First-principles data

A neutral Ga vacancy in PtGaGe (space group F-43m) (24-atom cell) was studied in DFT-LDA (remark: doubtful), where its mean density of states in a window of roughly ±0.4 eV centred on E<sub>F</sub> equals 0.394 states/eV per atom.

Within r2SCAN meta-GGA, neutral antisite Co on the In sublattice (7-fold site) in In<sub>7</sub>Co<sub>3</sub> (space group Im-3m, cubic) (40-atom supercell) is found to have a mean density of states in a window of roughly ±0.4 eV centred on E<sub>F</sub> of 0.492 states/eV per atom, a spin polarization near the Fermi level of -52.15 %, a total spin magnetic moment of the cell of 16.66 μ_B and a max. atomic spin moment m<sub>s</sub> of 2.114 μ_B.

Within TM, Ca8PdAu5 (space group I-4) is found to have a mean density of states in a window of roughly ±0.4 eV centred on E<sub>F</sub> of 0.530 states/eV per atom.

Within HSE06 hybrid DFT, SnZn<sub>5</sub>Ca<sub>6</sub> (space group Immm, orthorhombic) is found to have a mean density of states in a window of roughly ±0.4 eV centred on E<sub>F</sub> of 0.458 states/eV per atom.

La3Cu (space group P4/mmm) was studied in r2SCAN meta-GGA, where its mean density of states in a window of roughly ±0.4 eV centred on E<sub>F</sub> equals 1.337 states/eV per atom.

A neutral Au vacancy in Bi<sub>2</sub>AuCa (space group P4/nmm, tetragonal) (32-atom supercell) was studied in GGA-PBEsol, where its mean density of states in a window of roughly ±0.4 eV centred on E<sub>F</sub> equals 0.534 states/eV per atom.

Within DFT-LDA, substitutional Co on the Mn site (site 1 of 2) in Mn<sub>2</sub>W (space group P6<sub>3</sub>/mmc, hexagonal) (dopant: Co, 12.5%) is found to have a mean density of states in a window of roughly ±0.4 eV centred on E<sub>F</sub> of 1.104 states/eV per atom.

Within r2SCAN meta-GGA, Ni<sub>3</sub>RuY<sub>2</sub>Si<sub>4</sub> (space group P-4m2, tetragonal) is found to have a mean density of states in a window of roughly ±0.4 eV centred on E<sub>F</sub> of 0.366 states/eV per atom.

Si substituting for Al in Cu2ZnAlSe4 (space group I-42m) (1 in 4) was studied in r2SCAN meta-GGA, where its mean density of states in a window of roughly ±0.4 eV centred on E<sub>F</sub> equals 0.460 states/eV per atom.

Cu substituting for Ni in MoPtNi4 (space group F-43m) (1 in 16) was studied in r2SCAN meta-GGA, where its mean density of states in a window of roughly ±0.4 eV centred on E<sub>F</sub> equals 0.958 states/eV per atom.

A neutral Hf vacancy (site 2 of 3) in Nb<sub>4</sub>Hf<sub>3</sub>C<sub>2</sub>N<sub>5</sub> (space group Cm, monoclinic) (42-atom supercell) was studied in r2SCAN meta-GGA, where its mean density of states in a window of roughly ±0.4 eV centred on E<sub>F</sub> equals 0.297 states/eV per atom.

Within GGA-PBEsol, Cd substituting for Au (site 1 of 3) in Au5Cu3 (space group Cmmm) (1 in 20) is found to have a mean density of states in a window of roughly ±0.4 eV centred on E<sub>F</sub> of 0.286 states/eV per atom.

Neutral antisite In on the Ga sublattice in Ga<sub>2</sub>In<sub>2</sub>Ca (space group I4/mmm, tetragonal) (25-atom supercell) was studied in HSE06 hybrid DFT, where its mean density of states in a window of roughly ±0.4 eV centred on E<sub>F</sub> equals 0.237 states/eV per atom.

Within HSE06 hybrid DFT, a neutral Mg vacancy (site 1 of 2) in SrMg4La5 (space group P4/mmm) (40-atom cell) is found to have a mean density of states in a window of roughly ±0.4 eV centred on E<sub>F</sub> of 0.982 states/eV per atom.

Within rev-vdW-DF2, neutral antisite Ta on the W sublattice (site 3 of 3) in W<sub>3</sub>TaSe<sub>8</sub> (space group Pmm2, orthorhombic) (24-atom supercell) is found to have a mean density of states in a window of roughly ±0.4 eV centred on E<sub>F</sub> of 0.470 states/eV per atom.

Within GGA-PBEsol, substitutional Fe on the Ru site in CoRuY<sub>2</sub> (space group P4/mmm, tetragonal) (substitution level 1/8) is found to have a mean density of states in a window of roughly ±0.4 eV centred on E<sub>F</sub> of 0.867 states/eV per atom, a spin polarization near the Fermi level of -17.03 %, a total spin magnetic moment of the cell of 1.776 μ_B and a max. atomic spin moment m<sub>s</sub> of 1.500 μ_B.

Substitutional W on the vanadium site in V<sub>2</sub>NbC (space group Cmcm, orthorhombic) (substitution level 1/12) was studied in r2SCAN-L, where its mean density of states in a window of roughly ±0.4 eV centred on E<sub>F</sub> equals 0.478 states/eV per atom.

Sn<sub>4</sub>MoRe<sub>3</sub>W<sub>4</sub> (space group Amm2, orthorhombic) was studied in r2SCAN meta-GGA, where its mean density of states in a window of roughly ±0.4 eV centred on E<sub>F</sub> equals 0.382 states/eV per atom and its ΔH<sub>mix</sub> relative to WMoSn (I4/mmm) and WReSn (I4/mmm) equals -7.221 meV per atom.

Lu substituting for Sc in La3Sc2Ge3 (space group P63/mcm) (1 in 8) was studied in r2SCAN meta-GGA, where its mean density of states in a window of roughly ±0.4 eV centred on E<sub>F</sub> equals 0.966 states/eV per atom.

YCo2In (space group Pmma) was studied in r2SCAN+rVV10, where its mean density of states in a window of roughly ±0.4 eV centred on E<sub>F</sub> equals 0.690 states/eV per atom, its spin polarization near the Fermi level equals -33.17 % and its max. atomic spin moment m<sub>s</sub> equals 1.891 μ_B.

A neutral B vacancy in Cr<sub>3</sub>B<sub>2</sub> (space group P4/mbm, tetragonal) (30-atom supercell) was studied in GGA-PBEsol, where its mean density of states in a window of roughly ±0.4 eV centred on E<sub>F</sub> equals 0.787 states/eV per atom.

TaTiBa<sub>2</sub>O<sub>6</sub> (space group Fm-3m, cubic) was studied in r2SCAN+SOC (remark: doubtful), where its mean density of states in a window of roughly ±0.4 eV centred on E<sub>F</sub> equals 0.232 states/eV per atom.

A neutral Ta vacancy (site 2 of 2) in Ta<sub>3</sub>ZrC<sub>4</sub> (space group I4/mmm, tetragonal) (32-atom supercell) was studied in optB88-vdW, where its mean density of states in a window of roughly ±0.4 eV centred on E<sub>F</sub> equals 0.254 states/eV per atom.

A neutral Al vacancy (site 2 of 3) in Ti3CuAl2 (space group P2/m) (24-atom cell) was studied in DFT-LDA, where its mean density of states in a window of roughly ±0.4 eV centred on E<sub>F</sub> equals 1.073 states/eV per atom.

Within HSE06 hybrid DFT, As substituting for Ge (site 2 of 2) in La8SiGe5 (space group I-4) (1 in 10) is found to have a mean density of states in a window of roughly ±0.4 eV centred on E<sub>F</sub> of 0.485 states/eV per atom.

Substitutional Co on the Fe site in IrFeHf<sub>2</sub> (space group Fm-3m, cubic) (substitution level 1/8) was studied in GGA-PBEsol, where its mean density of states in a window of roughly ±0.4 eV centred on E<sub>F</sub> equals 0.583 states/eV per atom, its spin polarization near the Fermi level equals 30.59 %, its total spin magnetic moment of the cell equals 8.145 μ_B and its max. atomic spin moment m<sub>s</sub> equals 1.257 μ_B.

Within TPSS, substitutional Ga on the Al site in AlAgBaH<sub>6</sub> (space group F-43m, cubic) (substitution level 1/4) is found to have a mean density of states in a window of roughly ±0.4 eV centred on E<sub>F</sub> of 0.055 states/eV per atom.

Zn<sub>6</sub>Ba<sub>5</sub> (space group P-6m2, hexagonal) was studied in r2SCAN meta-GGA, where its mean density of states in a window of roughly ±0.4 eV centred on E<sub>F</sub> equals 0.809 states/eV per atom.

Within HISS, a neutral Y vacancy in ZrY<sub>6</sub>O<sub>12</sub> (space group R-3, rhombohedral) (38-atom supercell) is found to have a mean density of states in a window of roughly ±0.4 eV centred on E<sub>F</sub> of 0.452 states/eV per atom.

Au<sub>3</sub>SnTa<sub>12</sub> (space group Fm-3, cubic) was studied in SG4, where its mean density of states in a window of roughly ±0.4 eV centred on E<sub>F</sub> equals 0.948 states/eV per atom and its ΔH<sub>mix</sub> relative to Ta<sub>3</sub>Sn (Pm-3n) and Ta<sub>3</sub>Au (Pm-3n) equals 4.941 meV per atom.

Within r2SCAN+SOC, a sheet of Nb2RhS6 is found to have a mean density of states in a window of roughly ±0.4 eV centred on E<sub>F</sub> of 0.308 states/eV per atom.

Within HSE06+D3(BJ), substitutional Sb on the Pt site (site 4 of 4) in Pt<sub>4</sub>SSe<sub>7</sub> (space group P3m1, trigonal) (substitution level 1/12) (remark: doubtful: it relaxed to a cell whose proportions differ from the given one's by over 8%) is found to have a mean density of states in a window of roughly ±0.4 eV centred on E<sub>F</sub> of 0.152 states/eV per atom.